| Compound | Space group | Functional | Result |
|---|---|---|---|
| hexagonal Hf$_{2}$In$_{2}$C | P6$_{3}$/mmc | DFT (r2SCAN) | density 10.22 g/cm³; energy above competing phases 32 meV/atom; cohesive energy 5.65 eV/atom; states at Fermi level 0.32 per eV per atom |
| HgZn11Ga2Al2S16Cl4 | P-4 | r2SCAN+rVV10 | formation energy -1.0 eV/atom |
| monoclinic Ag$_{3}$PbZn$_{2}$O$_{6}$(100) slab | C2/m | DFT (r2SCAN) | work function 5.8 eV |
| triclinic CsMg$_{4}$Ga$_{4}$AlTe$_{12}$ | P1 | DFT (r2SCAN) | formation energy -0.8 eV/atom |